Calculated properties

- Pm-3m PrCd(110)/P6_3/mmc CuScO2(11-20) interface: r2SCAN+rVV10 (remark: this method failed a lab check: work of separation) work of separation 1.78 J/m^2
- F-43m CdTe(110) on Pnma Ca3SiO(001): r2SCAN+rVV10 with HSE06 band edges valence band offset of the film with respect to the substrate -1.01 eV, conduction band offset of the film with respect to the substrate -0.272 eV
- In(101)/Li3PO4(110) (lithiophosphate type): r2SCAN+rVV10 separation between the metal and substrate slabs 2.70 Å
- fluorite-type NiSi2: r2SCAN meta-GGA mass per unit volume 4.89 g/cm³, energy above the lowest-energy combination of other phases -30 meV/atom, E_coh 5.01 eV atom⁻¹, density of states at the Fermi level 0.27 per eV per atom [expt.: density = 4.84 g/cm³ (C1 (CaF2 type))]